{"formula": "AlBN2", "case": "two-dimensional structure", "xc": "SevenNet-l3i5 (machine-learned potential)", "remark": "doubtful: the cell and its end members may not have kept one structure", "alloy formation energy referenced to the corresponding BN and AlN sheets [meV atom⁻¹]": 232.0}
{"formula": "AlB3N4", "case": "two-dimensional structure", "xc": "LAK", "remark": "doubtful: it includes the strain energy of another functional's geometry", "alloy formation energy referenced to the corresponding BN and AlN sheets [meV atom⁻¹]": 272.0}